Crystal; Symmetry; Method; Remark; Formation energy [eV per atom]
Ag3In4Bi intermetallic; #6; DFT (r2SCAN); doubtful: it includes the strain energy of another functional's geometry; 0.04
CaHfAu10; P6/mmm; vdW-DF2; doubtful: it includes the strain energy of another functional's geometry; 0.09
MgZnO2 (magnesium zinc oxide); #166; DFT (r2SCAN); doubtful: it includes the strain energy of another functional's geometry; -2.29
LaRh2InPb; I4mm; DFT-PBE; doubtful: it includes the strain energy of another functional's geometry; -0.35